HISS predicts that a Ge vacancy near the interface of SiO2 on relaxed Si0.75Ge0.25(001) (7.9 angstroms inside the Si0.75Ge0.25 from interface 1, at a site with 1 Ge and 3 Si bonds) (remark: one site in one model; the same calculation in HSE06 missed its lab check) has an effective correlation energy U (charge +1) of 0.58 eV and an effective correlation energy U (charge 0) of 0.17 eV. HISS gives interstitial oxygen in amorphous indium gallium oxide (In:Ga = 1:2) (site that forms a peroxide in charge state 0, with one O bonded to Ga at 1.97 and 1.99 Å and the other to Ga at 2.13 Å and In at 2.23 Å) (remark: a learned potential made the glass; not checked against measurements, and a related check on crystals missed; a single hole may be bound too weakly; one site in one model) an effective correlation energy U of -1.27 eV. HISS gives H_i in the interfacial region of HfO2 on Si(001) (0.6 Å into the Si from interface 1, the upper (001) face of Si against HfO2, bonded to 1 O at charge +1, bonded to 1 Hf + 1 Si at charge -1) (remark: one site in one model; its depth differs with its charge; the same calculation in HSE06 missed its lab check) an effective correlation energy U (charge 0) of -1.65 eV. HSE06 (relaxed in HSE06) gives a defect of charge +2 consisting of holes self-trapped as a peroxide in an amorphous oxide of indium, gallium and zinc in the atomic ratio 4:1:1 (within a few Å of a VBM O site, initial bonds: O–In 2.05 Å, O–In 2.11 Å, O–In 2.15 Å) (remark: a learned potential made the glass; not checked against measurements, and a related check on crystals missed; one site in one model) an effective correlation energy U of -0.17 eV. HSE gives interstitial oxygen in amorphous InGaZnO4 (at a site where it rests at charge 0 as a peroxide ion, with O bonded to Zn at 1.97 Å, Zn at 2.02 Å, In at 2.52 Å, and O bonded to Ga at 1.92 Å, In at 2.23 Å) (remark: a learned potential made the glass; not checked against measurements, and a related check on crystals missed; a single hole may be bound too weakly; one site in one model; a lower form of another sort isn't counted) an effective correlation energy U of -0.97 eV. HSE predicts that interstitial oxygen in amorphous indium gallium oxide (In:Ga = 2:1) (site geometry at q = 0: peroxide, O(1)–In 2.14, 2.15 Å, O(2)–In 2.27, 2.28, 2.63 Å) (remark: a learned potential made the glass; not checked against measurements, and a related check on crystals missed; a single hole may be bound too weakly; one site in one model; includes a lasting rearrangement of the glass; a lower form of another sort isn't counted) has an effective correlation energy U of -1.48 eV. HSE predicts that N on O's site in amorphous Ga-Zn oxide (Ga:Zn = 1:5) (at an O site originally bonded to Zn at 1.90 Å, Zn at 1.95 Å, Zn at 1.99 Å, Zn at 2.06 Å) (remark: a learned potential made the glass; not checked against measurements, and a related check on crystals missed; a single hole may be bound too weakly; one site in one model) has an effective correlation energy U of 0.38 eV. HSE predicts that an O2 molecule at an interstitial site in amorphous InGaZnO with an In:Ga:Zn ratio of 2:1:2 (cavity-adjacent site, triplet η¹-O2 on Zn when q = 0, r(Zn–O) = 2.45 Å, terminal O not metal-coordinated) (remark: a learned potential made the glass; not checked against measurements, and a related check on crystals missed; one site in one model; includes a lasting rearrangement of the glass) has an effective correlation energy U of 0.41 eV. HSE gives an O2 molecule at an interstitial site in amorphous InGaZnO with an In:Ga:Zn ratio of 1:3:6 (cavity-adjacent site, triplet η¹-O2 on Zn when q = 0, r(Zn–O) = 2.32 Å, terminal O not metal-coordinated) (remark: a learned potential made the glass; not checked against measurements, and a related check on crystals missed; one site in one model; includes a lasting rearrangement of the glass) an effective correlation energy U of 0.46 eV. r²SCAN gives silver interstitial near the heterointerface of an amorphous HfO2 film on amorphous In3GaZn2O8 (0.5 Å into the amorphous In3GaZn2O8 from interface 2, bonded to 4 O at charge +3, bonded to 3 O + 1 Zn at charge +1) (remark: one site in one model; includes a wider rearrangement of the stack; the same calculation in HSE06 missed its lab check) an effective correlation energy U (charge +2) of 0.22 eV. TASK predicts that interstitial H near the pseudomorphic Al0.25Ga0.75N/GaN(0001) interface (5.2 Å into the Al0.25Ga0.75N from interface 2, the N face, (000-1), of GaN against Al0.25Ga0.75N, bonded to 1 Ga + 1 N at charge +1, bonded to 3 Ga at charge -1) (remark: one site in one model; the same calculation in HSE06 missed its lab check) has an effective correlation energy U (charge 0) of -1.94 eV. DD-PBE0 predicts that O_i defect in amorphous In-Ga-Zn oxide, cation ratio In:Ga:Zn = 1:1:2 (peroxo site, q = 0 geometry: d(O–Ga) = 1.93 Å, d(O–In) = 2.19 Å, d(O′–In) = 2.07 Å, d(O′–Zn) = 2.20 Å) (remark: a learned potential made the glass; not checked against measurements, and a related check on crystals missed; a single hole may be bound too weakly; one site in one model) has an effective correlation energy U of -0.48 eV.